Simulation summary

rev-vdW-DF2 run on Ta in place of one Cu atom 5.4 Å below the Cu(100) surface (remark: this method missed its lab check on pure metals) finished: Ta_Cu defect formation energy with chemical potentials from solid Ta and solid Cu = 1.08 eV
harmonic transition-state theory on RPBE//rev-vdW-DF2 run on the reaction SiIN(CH3)2* → N(CH3)2* + SiI* on Si-terminated ZrSi2(021) (axes c < a < b) finished: log10 kf(200 °C) in s⁻¹ = 6.2, log10 kf(300 °C) in s⁻¹ = 7.2, log10 kf(400 °C) in s⁻¹ = 7.9, log10(k_rev/s⁻¹) at 300 °C, per site at unit coverages = 2.8
PBEsol on HSE06 geometries run on zinc-blende GaAs (F-43m), interstitial C, charge +1, spin 1/2, about C2v symmetry, nucleus: C with 1 Ga at 1.90 Å and 2 As at 1.92 Å, part of the defect and with the most spin finished: isotropic HFCC for ¹³C = 68.5 MHz, dipolar ¹³C hyperfine coupling constant T (A∥ = a_iso + 2T) = 50.0 MHz, spin density integrated over the atom's Voronoi cell = 0.569 electrons
DFT-r2SCAN run on PtAl (P2₁3), Clᵢ center (remark: a host atom left its site as it relaxed) finished: relaxation volume V_rel calculated with a supercell of 216 lattice sites = 28.9 Å^3, shortest defect–Al distance = 2.18 Å, QTAIM charge of the Cl defect atom = -0.89 e
ωB97M-V//ωB97X-D3(BJ) run on gas-phase dissociation SnF4(PMe3)⁺ → SnF3(PMe3)⁺ (as loosely held pieces) + F (remark: not checked against measurements) finished: fragmentation energy at 0 K = 0.77 eV
DFT-r2SCAN run on amorphous mixed oxide of indium, gallium and zinc in the atomic proportions 5:1:3, In atom (bonded to 5 O; 3.70 Å from the defect) at an O vacancy holding two H (charge +2; as one H on metal and a hydroxyl; the missing O was bonded to 3 In and 1 Ga; nearest metals Ga at 1.8 Å, In at 2.3 Å, In at 2.3 Å, In at 2.3 Å and In at 3.5 Å) (remark: such values missed their lab check, which had only other elements; a learned potential made the glass) finished: nuclear quadrupole interaction constant C_Q(¹¹⁵In) = -295 MHz, quadrupole asymmetry parameter η = 0.60
LAK on r2SCAN geometries run on amorphous In-Zn oxide (In:Zn = 1:3), Zn atom (bonded to 4 O; 3.72 Å from the defect) at an O vacancy (charge 0; the missing O was bonded to 2 In and 2 Zn; nearest metals Zn at 1.6 Å, Zn at 1.8 Å, In at 1.9 Å, In at 2.8 Å and Zn at 2.9 Å) (remark: such values missed their lab check; a learned potential made the glass) finished: ⁶⁷Zn NQCC (C_Q) = -19.1 MHz
transition-state theory on r2SCAN+rVV10 run on pristine W(110), reaction [C4H11OSi]* + Hf(NMe2)4 → NMe2* + [C4H11OSi]Hf(NMe2)3* (Hf(NMe2)4 = tetrakis(dimethylamido)hafnium) at a full inhibitor layer of methoxytrimethylsilane (bound by SiMe3(OMe) → SiC4H11O* + ½ H2; 2.7 per nm²), 1.48 nm² cell, gas at 10 Pa (remark: not checked against measurements; an unconfirmed saddle; the product can fall back, so it assumes a further step that takes 1 s; with estimated vibrations) finished: log10 of the net rate per site in s⁻¹ at 150 °C, for this reaction in the absence of competing ones = -26.0, log10 of the net rate per site in s⁻¹ at 250 °C, for this reaction in the absence of competing ones = -24.8, log10 of the net rate per site in s⁻¹ at 350 °C, for this reaction in the absence of competing ones = -23.9
r2SCAN+rVV10//rev-vdW-DF2 run on surface reaction TaI(ads) → Ta(ads) + I(ads) on Si-terminated TaSi₂(101̄2) (remark: the same calculation in rev-vdW-DF2 missed its lab check; the surface itself rearranges) finished: activation barrier relative to the adsorbed reactant = 1.58 eV
scalar-relativistic LDA run on C + La system (two neutral atoms in free space), lowest electronic state found, relative to the separate atoms (remark: not checked against measurements) finished: interatomic potential energy U(r) at r = 1.6 Å = -4.641 eV
scalar-relativistic LDA run on an isolated pair of neutral Co and Se atoms, lowest electronic state found, head-on collision, by centre-of-mass energy (remark: not checked against measurements) finished: apsis of the collision at 1000 eV = 0.562 Å, apsis of the collision at 3000 eV = 0.3921 Å
HSE06 (partly with r2SCAN force constants) + T-matrix and Boltzmann transport run on silicon (Si), B_{Si} center, charge -1, no free-carrier scattering, 1e20 defects/cm³ (remark: the same calculation in r2SCAN missed its lab check on dopants that give free carriers) finished: κL reduction at room temperature = 22 %, Δ(1/κ) at room temperature = 1.6 m K/kW